First-principles data

With HSE06 hybrid DFT, we obtain for the As_Si defect near the polar-face SiO2/4H-SiC interface (2.5 Å into the amorphous SiO2 from interface 2, the C face, (000-1), of 4H-SiC against SiO2, at a site bonded to 1 C + 3 O) (remark: one site in one model; its depth differs with its charge; this method missed its lab check) a +1/0 trap level above the valence band edge of 4H-SiC of 1.78 eV, a depth of the +1/0 charge transition level below the conduction band edge of 4H-SiC of 1.35 eV, a +1/0 CTL referenced to the VBM of amorphous SiO2 of 4.04 eV and a CTL (+1/0) depth below the a-SiO2 CBM of 3.44 eV.